Simulation summary

* AlGaN2 (P3m1), biaxial ε∥ = +1.5%, (0001) plane: MACE-MPA-0+D3(BJ) (machine-learned potential) energy relative to the unstrained structure 6.323 meV/atom, average in-plane stress (σxx + σyy)/2 (tensile > 0) 5.991 GPa
* GeSe (germanium monoselenide), 2D form: DFT-LDA (remark: without LO-TO splitting) highest-frequency Γ mode without LO–TO splitting 237 cm⁻¹